DFT results

Compound  Symmetry  Case  Theory  Remark  Result  measured
cubic SrF₂  Fm3̄m  Ag replacing Sr (AgSr), 1 in 8  GGA-PBEsol  -  energy of substitution 9.32 eV  -
(1 0 0)-oriented Co1 Ni1 Si2 surface  P2₁  8.8 Å film  DFT-LDA  -  WF 5.20 eV  -
(0 0 1)-oriented m-ZrO₂ surface  -  8.0 Å film  HSEsol  doubtful: the cells may differ in a second way, such as a distortion that only some of them made, so their differences needn't come from the stated change  theoretical E_gap 5.43 eV  bulk ZrO2 (monoclinic, P21/c): band gap = 5.83 eV (direct)
(0 0 1)-oriented Ge1 N2 O1 Si1 surface  P2₁  14.4 Å film  GGA-PBE  -  theoretical minimum direct band gap 3.028 eV  -